A Rb dopant on a K site in RuScK₂O₆ [#225] (1 out of 8) was studied in HSE06, where its near-Fermi-level density of states (DOS, window half-width ≈ 0.4 eV) equals 0.326 states/eV per atom.
Within TM, a Si dopant on a C site (Si_C) in MgTi2C [No. 166] (1 in 7) is found to have a near-Fermi-level density of states (DOS, window half-width ≈ 0.4 eV) of 0.610 states/eV per atom.
A Be dopant on a Co site (Be_Co) in L12 TaCo3 [No. 221] (8.33% Be) was studied in vdW-DF-cx, where its near-Fermi-level density of states (DOS, window half-width ≈ 0.4 eV) equals 0.961 states/eV per atom.
L12 TaIr3 was studied in vdW-DF-cx, where its near-Fermi-level density of states (DOS, window half-width ≈ 0.4 eV) equals 0.424 states/eV per atom.
CoCu5Pd3 [No. 44] was studied in r2SCAN-L, where its near-Fermi-level density of states (DOS, window half-width ≈ 0.4 eV) equals 0.532 states/eV per atom, its degree of spin polarisation around EF equals -35.29 % and its largest local magnetic moment (spin contribution) equals 1.785 Bohr magnetons.
Within r²SCAN, CaMgLa4Se2S4 [Pm] is found to have a near-Fermi-level density of states (DOS, window half-width ≈ 0.4 eV) of 0.362 states/eV per atom and a mixing enthalpy with respect to P2/m CaMgLa4S6 and P2/m CaMgLa4Se6 of 14.15 meV per atom.
Within OFR2, Zn substituting for Ni (14-fold site) in Ni3B [Cmcm] (1 in 18) is found to have a near-Fermi-level density of states (DOS, window half-width ≈ 0.4 eV) of 0.772 states/eV per atom.
Within HSE06, Ti2TaGe [No. 123] is found to have a near-Fermi-level density of states (DOS, window half-width ≈ 0.4 eV) of 0.570 states/eV per atom.
A neutral Ir vacancy (site 2 of 2) in Y5Ir2Pb [Fmmm] (32-atom cell) was studied in r²SCAN, where its near-Fermi-level density of states (DOS, window half-width ≈ 0.4 eV) equals 0.902 states/eV per atom.
ordered CaGa2Sn0.5Ge0.5 [No. 65] was studied in AM05, where its near-Fermi-level density of states (DOS, window half-width ≈ 0.4 eV) equals 0.437 states/eV per atom.
NbTi5Si6 [Immm] was studied in HSE12, where its near-Fermi-level density of states (DOS, window half-width ≈ 0.4 eV) equals 0.365 states/eV per atom.
Within HSE06, an Au dopant on a Pd site (Au_Pd) (site 2 of 3) in Ba2Pd4ZnAs3 [No. 115] (1 in 16) is found to have a near-Fermi-level density of states (DOS, window half-width ≈ 0.4 eV) of 0.363 states/eV per atom.